DFT results

Q: What does PBEsol give for Te at the Cu position in CuO (P4$_2$/mmc) (1-in-16 replacement)?
A: The substitution energy E$_{sub}$ is 0.61 eV.

Task: estimate the optB86b-vdW result for Sb at the Pb position (next to 6 Te) in Pb$_7$S$_2$Te$_5$ (P-1) (1-in-14 replacement) (remark: doubtful: it includes the strain energy of another functional's geometry).
Answer: substitution energy E$_{sub}$ 1.09 eV

Q: What does SevenNet-l3i5 (machine-learned potential) give for N substituting for O (site 4 of 7) in Na2ZrGe2O7 (P-1) (1 in 14)?
A: The substitution energy E$_{sub}$ is 4.99 eV.

Task: estimate the HSE06 result for Fe at the Pt position in IrLa$_3$Pt (C2/m) (1-in-6 replacement).
Answer: substitution energy E$_{sub}$ 4.77 eV

Task: estimate the PET-OMAD-S (machine-learned potential) result for La at the Sr position in AgAl$_4$Pt$_3$Sr$_2$ (P-4m2) (1-in-8 replacement).
Answer: substitution energy E$_{sub}$ -0.59 eV

Task: estimate the PET-OMat-S (machine-learned potential) result for C at the As position (3-fold site) in As$_2$Se$_3$ (C2/m) (1-in-12 replacement) (remark: doubtful: it includes the strain energy of another functional's geometry).
Answer: substitution energy E$_{sub}$ 3.01 eV

Q: What does PBEsol give for Ni at the Mn position in MnPt$_3$Si$_4$Y$_2$ (P-4m2) (1-in-4 replacement) (remark: doubtful: the cells may be in different spin or electronic states, so their differences needn't come from the stated change)?
A: The substitution energy E$_{sub}$ is -0.89 eV.

Q: What does PBEsol give for Ge at the O position in CaO (1-in-27 replacement)?
A: The substitution energy E$_{sub}$ is 10.27 eV.

Q: What does MACE-MPA-0 (machine-learned potential) give for Hg at the Zn position (next to 6 Pd and 8 Zn) in Pd$_2$Zn$_3$ (R-3m) (1-in-21 replacement)?
A: The substitution energy E$_{sub}$ is 0.97 eV.

Task: estimate the r²SCAN+rVV10 result for Ag at the Ga position in rhombohedral perovskite GaLaO$_3$ (1-in-8 replacement).
Answer: substitution energy E$_{sub}$ 6.40 eV

Q: What does PBEsol give for B at the C position in CSi$_5$ (P2/m) (1-in-4 replacement)?
A: The substitution energy E$_{sub}$ is -1.11 eV.

Task: estimate the r2SCAN result for Bi substituting for Cd (site 2 of 2) in Cd3HgTe4 (I-42m) (1 in 15) (remark: doubtful).
Answer: substitution energy E$_{sub}$ 2.06 eV

Task: estimate the LDA result for Pb at the Ge position (site 3 of 3) in Ge$_3$Si (Pmma) (1-in-24 replacement) (remark: doubtful: it includes the strain energy of another functional's geometry).
Answer: substitution energy E$_{sub}$ 1.14 eV

Q: What does rVV10 give for Te at the Se position in GaPSe$_4$ (P-42c) (1-in-32 replacement) (remark: doubtful: the cell isn't fully relaxed)?
A: The substitution energy E$_{sub}$ is 0.40 eV.

Task: estimate the optB86b-vdW result for P at the N position (site 3 of 6) in AlN$_2$Sc (Pm) (1-in-12 replacement) (remark: doubtful: it includes the strain energy of another functional's geometry).
Answer: substitution energy E$_{sub}$ 4.43 eV

Q: What does LDA give for Au at the Ni position (6-fold site) in Ni$_5$Pu (P6/mmm) (1-in-30 replacement)?
A: The substitution energy E$_{sub}$ is 0.47 eV.